Simulation summary

brownmillerite In<sub>2</sub>Sr<sub>2</sub>O<sub>5</sub> (space group Ima2) (-1% uniaxial strain along [010]) was studied in HSE, where its distance from indium to the furthest atom in its first coordination sphere equals 2.271 Å and its average transverse strain equals 0.329 %.